Crystal  Symmetry  System  Method  Remark  Result
CuTiPSe5  P-1  praseodymium-on-copper substitution, Wyckoff position 2i (0.04, 0.35, 0.37)  r2SCAN+rVV10 with HSE06 band edges  further charges may be stable; 4f levels left out  (2+/1+) thermodynamic transition level above the valence band edge 0.18 eV; (2+/1+) thermodynamic transition level below the conduction band edge 0.76 eV
Bi2S6O21  P-1  missing O atom (VO), 2i site, fractional coordinates 0.27, 0.72, 0.44, growth regime where this defect forms most readily  r2SCAN+rVV10 with HSE06 band edges  further charges may be stable  E_form at the VBM (q = +2) -2.90 eV; E_form at the VBM (q = +1) -0.69 eV; E_form at the VBM (q = 0) 0.73 eV